DFT results

1. formation of [Ti(C₂H₃O₂)(H₂O)₅]²⁺ from [Ti(H₂O)₆]³⁺ and C₂H₃O₂⁻ in aqueous solution with release of H₂O, ligand, in any protonation state: acetate: r2SCAN-D4/SMD//B3LYP-D4 with no outer waters (remark: the same calculation in ωB97M-V/SMD missed its lab check; the method's mean absolute error on like measurements is 10.1 log units) log10 of the binding constant at 25 °C 16.2
2. formation of [Ti(H₂PO₄)(H₂O)₅]²⁺ from [Ti(H₂O)₆]³⁺ and H₂PO₄⁻ in aqueous solution with release of H₂O, ligand, in any protonation state: phosphate: ωB97M-V/SMD//B3LYP-D4 with no outer waters (remark: this method missed its lab check; the method's mean absolute error on like measurements is 9.3 log units) log10 of the binding constant at 25 °C 9.9, standard Gibbs energy of reaction at 25 °C -56.7 kJ/mol
3. solution-phase equilibrium H₂PO₄⁻ + [Ce(H₂PO₄)(H₂O)₇]²⁺ ⇌ [Ce(H₂PO₄)₂(H₂O)₆]⁺ + H₂O (solvent: water), ligand, in any protonation state: phosphate: ωB97M-V/SMD//B3LYP-D4 with 12 explicit outer waters (remark: this method missed its lab check; the method's mean absolute error on like measurements is 2.5 log units) log10 of the binding constant at 25 °C 4.3, standard Gibbs energy of reaction at 25 °C -24.7 kJ/mol
4. the aqueous equilibrium [Ni(C2H8N2)2(H2O)2]²⁺ + C2H8N2 ⇌ [Ni(C2H8N2)3]²⁺ + 2 H2O, ligand, in any protonation state: ethylenediamine: r2SCAN-D4/SMD//B3LYP-D4 with 12 explicit outer waters (remark: the same calculation in ωB97M-V/SMD missed its lab check; the method's mean absolute error on like measurements is 2.9 log units; a structure keeps a stray imaginary mode) log10 of the binding constant at 25 °C 2.3
5. binding of C₆H₁₈N₄ to [Fe(H₂O)₆]³⁺ in water to give [Fe(C₆H₁₉N₄)(OH)(H₂O)₂]³⁺ and 3 H₂O, ligand, in any protonation state: triethylenetetramine: LC-ωPBE-D3(BJ)/SMD//B3LYP-D4 with no outer waters (remark: the same calculation in ωB97M-V/SMD missed its lab check; the method's mean absolute error on like measurements is 10.4 log units) log10 of the binding constant at 25 °C 41.5
6. the aqueous equilibrium [Ce(C2O4)(H2O)7]⁺ + C2O4²⁻ ⇌ [Ce(C2O4)2(H2O)4]⁻ + 3 H2O, ligand, in any protonation state: oxalate: ωB97M-V/SMD//B3LYP-D4 with no outer waters (remark: this method missed its lab check; the method's mean absolute error on like measurements is 9.3 log units) log10 of the binding constant at 25 °C 10.5, standard Gibbs energy of reaction at 25 °C -60.0 kJ/mol
7. ligand substitution [Ce(H₂O)₈]³⁺ + C₉H₆NO⁻ → [Ce(C₉H₆NO)(H₂O)₆]²⁺ + 2 H₂O in water, ligand, in any protonation state: 8-hydroxyquinolinate: r2SCAN-D4/SMD//B3LYP-D4 with no outer waters (remark: the same calculation in ωB97M-V/SMD missed its lab check; the method's mean absolute error on like measurements is 10.1 log units; Ce's f orbital was held fixed, which can move it by several kJ/mol) log10 of the binding constant at 25 °C 13.6
8. formation of [Ir(C₂O₄)(H₂O)₄]⁺ from [Ir(H₂O)₆]³⁺ and C₂O₄²⁻ in aqueous solution with release of 2 H₂O, ligand, in any protonation state: oxalate: ωB97M-V/SMD//B3LYP-D4 with 12 explicit outer waters (remark: this method missed its lab check; the method's mean absolute error on like measurements is 2.5 log units) log10 of the binding constant at 25 °C 12.2, standard Gibbs energy of reaction at 25 °C -69.4 kJ/mol
9. ligand substitution [Al(H₂O)₆]³⁺ + C₂H₄NO₂⁻ → [Al(C₂H₄NO₂)(H₂O)₄]²⁺ + 2 H₂O in water, ligand, in any protonation state: glycinate: PBE0-D3(BJ)/SMD//B3LYP-D4 with 12 explicit outer waters (remark: the same calculation in ωB97M-V/SMD missed its lab check; the method's mean absolute error on like measurements is 3.3 log units) log10 of the binding constant at 25 °C 9.1
10. solution-phase equilibrium H₃SiO₄⁻ + [Y(H₃SiO₄)(H₂O)₇]²⁺ ⇌ [Y(H₃SiO₄)₂(H₂O)₆]⁺ + H₂O (solvent: water), ligand, in any protonation state: silicate: ωB97M-V/SMD//B3LYP-D4 with no outer waters (remark: this method missed its lab check; the method's mean absolute error on like measurements is 9.3 log units) log10 of the binding constant at 25 °C 9.7, standard Gibbs energy of reaction at 25 °C -55.6 kJ/mol
11. formation of [Au(C₂H₂N₃)₂]⁻ from [Au(C₂H₃N₃)(OH)] and C₂H₂N₃⁻ in aqueous solution with release of H₂O, ligand, in any protonation state: 1,2,4-triazole: r2SCAN-D4/SMD//B3LYP-D4 with no outer waters (remark: the same calculation in ωB97M-V/SMD missed its lab check; the method's mean absolute error on like measurements is 10.1 log units) log10 of the binding constant at 25 °C 14.6
12. formation of [Zn(NO₃)₃(H₂O)₃]⁻ from [Zn(NO₃)₂(H₂O)₄] and NO₃⁻ in aqueous solution with release of H₂O, ligand, in any protonation state: nitrate: PBE0-D3(BJ)/SMD//B3LYP-D4 with 12 explicit outer waters (remark: the same calculation in ωB97M-V/SMD missed its lab check; the method's mean absolute error on like measurements is 3.3 log units) log10 of the binding constant at 25 °C -0.6
13. the aqueous equilibrium [Ce(H2O)8]³⁺ + C2O4²⁻ ⇌ [Ce(C2O4)(H2O)7]⁺ + H2O, ligand, in any protonation state: oxalate: PBE0-D3(BJ)/SMD//B3LYP-D4 with 12 explicit outer waters (remark: the same calculation in ωB97M-V/SMD missed its lab check; the method's mean absolute error on like measurements is 3.3 log units) log10 of the binding constant at 25 °C 6.9
14. [Sc(C₃H₂O₄)(H₂O)₄]⁺(aq) + C₃H₂O₄²⁻(aq) ⇌ [Sc(C₃H₂O₄)₂(H₂O)₂]⁻(aq) + 2 H₂O, ligand, in any protonation state: malonate: r2SCAN-D4/SMD//B3LYP-D4 with no outer waters (remark: the same calculation in ωB97M-V/SMD missed its lab check; the method's mean absolute error on like measurements is 10.1 log units) log10 of the binding constant at 25 °C 17.5
15. C₃H₄N₂ binding to [Ru(C₃H₄N₂)₂(H₂O)₄]³⁺ in water (giving [Ru(C₃H₄N₂)₃(H₂O)₃]³⁺ + H₂O), ligand, in any protonation state: imidazole: ωB97M-V/SMD//B3LYP-D4 with 12 explicit outer waters (remark: this method missed its lab check; the method's mean absolute error on like measurements is 2.5 log units) log10 of the binding constant at 25 °C 7.9, standard Gibbs energy of reaction at 25 °C -45.3 kJ/mol
16. solution equilibrium [Sc(H₂O)₇]^3+ + C₁₀H₁₂N₂O₈^4- <=> [Sc(C₁₀H₁₂N₂O₈)(H₂O)]^- + 6 H₂O (water as solvent), ligand, in any protonation state: ethylenediaminetetraacetate: LC-ωPBE-D3(BJ)/SMD//B3LYP-D4 with no outer waters (remark: the same calculation in ωB97M-V/SMD missed its lab check; the method's mean absolute error on like measurements is 10.4 log units) log10 of the binding constant at 25 °C 66.5
17. ligand-exchange equilibrium [Mn(C₂H₇NO)(H₂O)₄]²⁺ + C₂H₇NO ⇌ [Mn(C₂H₇NO)₂(H₂O)₂]²⁺ + 2 H₂O in water, ligand, in any protonation state: ethanolamine: r2SCAN-D4/SMD//B3LYP-D4 with no outer waters (remark: the same calculation in ωB97M-V/SMD missed its lab check; the method's mean absolute error on like measurements is 10.1 log units) log10 of the binding constant at 25 °C 3.9
18. [Fe(NH₂OH)(H₂O)₅]²⁺ + NH₂OH ⇌ [Fe(NH₂OH)₂(H₂O)₄]²⁺ + H₂O in water, ligand, in any protonation state: hydroxylamine: ωB97M-V/C-PCM//B3LYP-D4 with no outer waters (remark: the same calculation in ωB97M-V/SMD missed its lab check) log10 of the binding constant at 25 °C 2.6
19. ligand substitution [V(H₂O)₆]³⁺ + C₅H₇O₂⁻ → [V(C₅H₇O₂)(H₂O)₄]²⁺ + 2 H₂O in water, ligand, in any protonation state: acetylacetonate: ωB97M-V/SMD//B3LYP-D4 with no outer waters (remark: this method missed its lab check; the method's mean absolute error on like measurements is 9.3 log units) log10 of the binding constant at 25 °C 26.3, standard Gibbs energy of reaction at 25 °C -149.9 kJ/mol
20. Ru(NO₃)(H₂O)₅+ + NO₃- = Ru(NO₃)₂(H₂O)₄ + H₂O (aqueous), ligand, in any protonation state: nitrate: LC-ωPBE-D3(BJ)/SMD//B3LYP-D4 with no outer waters (remark: the same calculation in ωB97M-V/SMD missed its lab check; the method's mean absolute error on like measurements is 10.4 log units) log10 of the binding constant at 25 °C 0.8
21. solution equilibrium [Ce(H₂O)₈]^3+ + C₂H₄O₇P₂^4- <=> [Ce(C₂H₄O₇P₂)(H₂O)₄]^- + 4 H₂O (water as solvent), ligand, in any protonation state: 1-hydroxyethane-1,1-diphosphonate: ωB97M-V/SMD//B3LYP-D4 with 12 explicit outer waters (remark: this method missed its lab check; the method's mean absolute error on like measurements is 2.5 log units) log10 of the binding constant at 25 °C 16.6, standard Gibbs energy of reaction at 25 °C -94.6 kJ/mol
22. [Zn(C₃H₄N₂)₂(H₂O)₄]²⁺ + C₃H₄N₂ ⇌ [Zn(C₃H₄N₂)₃(H₂O)₃]²⁺ + H₂O in water, ligand, in any protonation state: imidazole: PBE0-D3(BJ)/SMD//B3LYP-D4 with no outer waters (remark: the same calculation in ωB97M-V/SMD missed its lab check; the method's mean absolute error on like measurements is 10.0 log units) log10 of the binding constant at 25 °C 3.0
23. complexation equilibrium [Pb(C₃H₄N₂)(H₂O)₄]²⁺ + C₃H₄N₂ ⇄ [Pb(C₃H₄N₂)₂(H₂O)₄]²⁺ in water, ligand, in any protonation state: pyrazole: ωB97M-V/SMD//B3LYP-D4 with no outer waters (remark: this method missed its lab check; the method's mean absolute error on like measurements is 9.3 log units) log10 of the binding constant at 25 °C -0.8, standard Gibbs energy of reaction at 25 °C 4.8 kJ/mol
24. [VO(H₂O)₅]²⁺ + NH₂OH ⇌ [VO(NH₂OH)(H₂O)₄]²⁺ + H₂O in water, ligand, in any protonation state: hydroxylamine: ωB97M-V/SMD//B3LYP-D4 with 12 explicit outer waters (remark: this method missed its lab check; the method's mean absolute error on like measurements is 2.5 log units; a structure keeps a stray imaginary mode) log10 of the binding constant at 25 °C 3.4, standard Gibbs energy of reaction at 25 °C -19.3 kJ/mol
25. [Cr(C₂O₄)(H₂O)₄]⁺(aq) + C₂O₄²⁻(aq) ⇌ [Cr(C₂O₄)₂(H₂O)₂]⁻(aq) + 2 H₂O, ligand, in any protonation state: oxalate: ωB97M-V/SMD//B3LYP-D4 with no outer waters (remark: this method missed its lab check; the method's mean absolute error on like measurements is 9.3 log units; a structure keeps a stray imaginary mode) log10 of the binding constant at 25 °C 20.6, standard Gibbs energy of reaction at 25 °C -117.4 kJ/mol
26. ligand-exchange equilibrium [Pb(NH₃)(H₂O)₅]²⁺ + NH₃ ⇌ [Pb(NH₃)₂(H₂O)₃]²⁺ + 2 H₂O in water: r2SCAN-D4/SMD//B3LYP-D4 with 12 explicit outer waters (remark: the same calculation in ωB97M-V/SMD missed its lab check; the method's mean absolute error on like measurements is 2.9 log units) log10 of the binding constant at 25 °C 3.3
27. ligand-exchange equilibrium [Pb(C₂H₇NO)(H₂O)₄]²⁺ + C₂H₇NO ⇌ [Pb(C₂H₇NO)₂(H₂O)]²⁺ + 3 H₂O in water, ligand, in any protonation state: ethanolamine: PBE0-D3(BJ)/SMD//B3LYP-D4 with no outer waters (remark: the same calculation in ωB97M-V/SMD missed its lab check; the method's mean absolute error on like measurements is 10.0 log units) log10 of the binding constant at 25 °C 6.0
28. the aqueous equilibrium [Rh(H2O)6]³⁺ + C2H7NO ⇌ [Rh(C2H7NO)(H2O)4]³⁺ + 2 H2O, ligand, in any protonation state: ethanolamine: ωB97M-V/SMD//B3LYP-D4 with no outer waters (remark: this method missed its lab check; the method's mean absolute error on like measurements is 9.3 log units; a structure keeps a stray imaginary mode) log10 of the binding constant at 25 °C 18.2, standard Gibbs energy of reaction at 25 °C -103.8 kJ/mol
29. association equilibrium [Ru(C₂O₄)₂(H₂O)₂]⁻ + C₂O₄²⁻ ⇌ [Ru(C₂O₄)₃]³⁻ + 2 H₂O in water, ligand, in any protonation state: oxalate: r2SCAN-D4/SMD//B3LYP-D4 with 12 explicit outer waters (remark: the same calculation in ωB97M-V/SMD missed its lab check; the method's mean absolute error on like measurements is 2.9 log units) log10 of the binding constant at 25 °C 0.7
30. Ru(C₂H₃O₂)(H₂O)₅+ + C₂H₃O₂- = Ru(C₂H₃O₂)₂(H₂O)₄ + H₂O (aqueous), ligand, in any protonation state: acetate: r2SCAN-D4/SMD//B3LYP-D4 with 12 explicit outer waters (remark: the same calculation in ωB97M-V/SMD missed its lab check; the method's mean absolute error on like measurements is 2.9 log units) log10 of the binding constant at 25 °C 4.9
31. formation of the neutral complex [Ge(C₃H₂O₄)(H₂O)] from [Ge(H₂O)₄]²⁺ and C₃H₂O₄²⁻ with release of 3 H₂O in aqueous solution, ligand, in any protonation state: malonate: r2SCAN-D4/SMD//B3LYP-D4 with no outer waters (remark: the same calculation in ωB97M-V/SMD missed its lab check; the method's mean absolute error on like measurements is 10.1 log units) log10 of the binding constant at 25 °C 28.8
32. the aqueous equilibrium [Pd(CH3N5)(OH)(H2O)2]⁺ + CH2N5⁻ ⇌ [Pd(CH2N5)(CH3N5)(OH)(H2O)] + H2O, ligand, in any protonation state: 5-aminotetrazolate: ωB97M-V/SMD//B3LYP-D4 with no outer waters (remark: this method missed its lab check; the method's mean absolute error on like measurements is 9.3 log units) log10 of the binding constant at 25 °C 11.6, standard Gibbs energy of reaction at 25 °C -66.0 kJ/mol